## YScInAl [F-43m]
LDA results
remark: doubtful
mean Fermi speed: 3.154 10⁵ m/s

## ZrAu2Ga [Fm-3m]
TASK results
mean Fermi speed: 8.436 10⁵ m/s

## HfPo [P63/mmc]
r2SCAN+SOC results
remark: doubtful
mean Fermi speed: 3.467 10⁵ m/s

## scandium polonide (ScPo) [P63/mmc]
r2SCAN results
remark: doubtful
mean Fermi speed: 2.844 10⁵ m/s

## Sc2HfGa [P4/mmm]
HSE12s results
remark: doubtful
mean Fermi speed: 3.472 10⁵ m/s

## Ca2RhAl [R3m]
PBEsol results
remark: doubtful
mean Fermi speed: 4.224 10⁵ m/s

## Hf2ZnIn [P4/mmm]
MS-PBEl results
remark: doubtful
mean Fermi speed: 3.026 10⁵ m/s

## InSn [I41/amd]
LDA results
mean Fermi speed: 11.81 10⁵ m/s